DFT results

When Al3Au4 (space group I4/mmm) is calculated with PBEsol+SOC, the relative increase in electrical resistivity with temperature at 300 K is 0.35 % per K, the ρ(77 K) is 4.5 micro-ohm cm, the resistivity of a 8 nm nanowire along the most favorable of the three axes at 300 K is 37 micro-ohm cm, the 300 K current-weighted mean free path of conduction electrons is 12 nm, the τ_Drude (300 K) is 12 fs and the Wiedemann–Franz electronic thermal conductivity at 300 K is 36 W/m-K. When Ag4Mg6Ba (space group P-6m2) is calculated with DFT (r2SCAN), the relative increase in electrical resistivity with temperature at 300 K is 0.35 % per K, the ρ(77 K) is 4.2 micro-ohm cm, the resistivity of a 8 nm nanowire along the most favorable of the three axes at 300 K is 24 micro-ohm cm, the 300 K current-weighted mean free path of conduction electrons is 6.7 nm, the τ_Drude (300 K) is 10 fs and the Wiedemann–Franz electronic thermal conductivity at 300 K is 32 W/m-K.